We ran HSE on niobium substituting for hafnium (site 2 of 3) in Hf₃ZrS₇Se (No. 1) (1 of 6 replaced) (remark: doubtful) and found that its net spin moment of the cell is 1 μB and its largest spin moment on one atom is 0.664 μB.

When a neutral yttrium antisite on the tantalum site (site 2 of 2) in YScTa₂O₈ (No. 3) (24 atoms/cell) is calculated with r²SCAN, the net spin moment of the cell is 2 μB and the largest spin moment on one atom is 0.422 μB.

When phosphorus substituting for sulfur in ordered GaSe₀.₅S₀.₅ (No. 187) (1 of 8 replaced) is calculated with PBE0 (remark: doubtful), the net spin moment of the cell is 0.500 μB and the largest spin moment on one atom is 0.126 μB.

We ran GGA-PBEsol on oxygen substituting for nitrogen (site 3 of 4) in GeSi₂N₄ (No. 11) (1 of 16 replaced) and found that its net spin moment of the cell is 1 μB and its largest spin moment on one atom is 0.209 μB.

When fluorine substituting for oxygen in CaRh₂O₄ (No. 227) (x_F = 12.5%) is calculated with GGA-PBE, the net spin moment of the cell is 1 μB and the largest spin moment on one atom is 0.500 μB.

We ran WC on arsenic substituting for carbon (site 3 of 8) in 24R-silicon carbide (x_As = 12.5%) (remark: doubtful) and found that its net spin moment of the cell is 0.009 μB and its largest spin moment on one atom is 0.001 μB.

We ran LDA on Al substituting for Cd in CdCr2S4 (I41/amd) (1 in 4) (remark: doubtful: the moment doesn't fit the electron count, so bands are partly filled on this k-mesh) and found that its net spin moment of the cell is 24.28 μB and its largest spin moment on one atom is 3.271 μB.

We ran LDA on lead substituting for indium in a sheet of indium monoselenide (InSe) (1 of 18 replaced) (remark: doubtful) and found that its net spin moment of the cell is 0.500 μB and its largest spin moment on one atom is 0.110 μB.

When tin substituting for bismuth (site 2 of 3) in a sheet of Bi₃SbTe₆ (1 of 6 replaced) is calculated with HSE (remark: doubtful: the k-mesh, or the interpolation on it, may be too coarse), the net spin moment of the cell is 0.500 μB and the largest spin moment on one atom is 0.079 μB.

We ran GGA-PBEsol on a neutral manganese vacancy defect in MnSnO₄ (No. 10) (24 atoms/cell) and found that its net spin moment of the cell is 5 μB and its largest spin moment on one atom is 2.078 μB.

We ran LDA on nitrogen substituting for oxygen in corundum-type indium oxide (x_N = 16.7%) and found that its net spin moment of the cell is 1 μB and its largest spin moment on one atom is 0.277 μB.

We ran vdW-DF-cx on antimony substituting for hafnium in Mg₂HfSiO₆ (No. 146) (1 of 4 replaced) and found that its net spin moment of the cell is 0.999 μB and its largest spin moment on one atom is 0.280 μB.

We ran GGA-PBE on gold substituting for magnesium (site 1 of 2) in Mg₂AlNbO₆ (No. 146) (x_Au = 25%) and found that its net spin moment of the cell is 1 μB and its largest spin moment on one atom is 0.466 μB.

We ran rev-vdW-DF2 on a neutral molybdenum antisite on the selenium site in MoSeTe (No. 187) (24 atoms/cell) (remark: doubtful) and found that its net spin moment of the cell is 1.997 μB.

When tungsten substituting for tantalum in Li₂TaNbO₆ (No. 148) (1 of 4 replaced) is calculated with GGA-PBEsol (remark: doubtful), the net spin moment of the cell is 0.231 μB and the largest spin moment on one atom is 0.057 μB.

We ran GGA-PBEsol on a neutral silicon vacancy defect (site 1 of 2) in kyanite (Al₂SiO₅) (32 atoms/cell) and found that its net spin moment of the cell is 4 μB and its largest spin moment on one atom is 0.735 μB.